- (La, Al) co-doped Ruddlesden-Popper Sr5Ti4O13 (2 La on Sr sites and 2 Al on Ti sites per 2 formula units), stress-free P-1 cell, most stable atomic arrangement found: DD-PBE0 on r²SCAN+rVV10 geometries (remark: not checked against measurements; its symmetry isn't settled) theoretical energy gap 3.60 eV
- bilayer of SnSSe (S-Sn-Se from the bottom) in AbC AbC stacking, sites labeled bottom to top, uppercase for anions and lowercase for cations: HSE06 on r²SCAN+rVV10 geometries (remark: not checked against measurements) theoretical energy gap 1.47 eV
- t-ZrO2 (P42/nmc) with 3.12% C on the anion sites and 3.12% compensating O vacancies (per O site), fully relaxed Zr32C2O60 supercell: HSE06 on r²SCAN+rVV10 geometries (remark: not checked against measurements) theoretical energy gap (counting any defect levels) 3.78 eV
- wurtzite Al0.75Sc0.25N doped with O (6.25% of anion sites), charge-compensated by cation vacancies (2.08% of cation sites), (0001) film, -1% biaxial strain, Al35Sc12N45O3 SQS cell, homogeneous polarization switching via the h-BN-like structure: HSE06 on r²SCAN+rVV10 geometries theoretical energy gap (at the transition state) 3.08 eV
- Ca-Ti co-doped wurtzite Al0.67Sc0.33N with 8.33% Ca and 8.33% Ti on the cation sites, unstressed, disorder represented by a single Al24Sc16Ti4Ca4N48 quasirandom cell: HSE06 on r²SCAN+rVV10 geometries (remark: this method missed its lab check) theoretical energy gap (counting any defect levels) 2.78 eV
- Sr-Ge co-doped wurtzite GaN with 8.33% Sr and 8.33% Ge on the cation sites, unstressed, disorder represented by a single Ga40Sr4Ge4N48 quasirandom cell: HSE06 on r²SCAN+rVV10 geometries (remark: this method missed its lab check) theoretical energy gap (counting any defect levels) 2.40 eV
- HfO2, tetragonal, S.G. P42/nmc, cation sites 3.12% La and 3.12% P, unstressed, disorder represented by a single Hf30LaPO64 quasirandom cell: DFT-PBEsol (remark: not checked against measurements; the tetragonal cell is distorted, and is tetragonal only on average) theoretical energy gap (counting any defect levels) 4.50 eV
- bilayer of GaSe-type Ga2SeTe (Te-Ga-Ga-Se from the bottom) on ZrSe2 in AbC BccB stacking, sites labeled bottom to top, uppercase for anions and lowercase for cations, strained to the same lattice parameter: rev-vdW-DF2 (remark: not checked against measurements; rough, as the gap is nearly or fully closed; a negative gap means that bands overlap) theoretical energy gap -0.01 eV